Calculated properties

According to GFN1-xTB (tight binding), GaAl2As3 in No. 119 (+2% strain along [001], no Poisson relaxation) has a wavenumber of the lowest-lying optical phonon at the Brillouin zone centre (negative if imaginary) of 60.54 1/cm.
According to DFT (PBEsol), In2CrO6 in No. 162 (+3% strain along [0001], no Poisson relaxation) has a wavenumber of the lowest-lying optical phonon at the Brillouin zone centre (negative if imaginary) of -179.1 1/cm.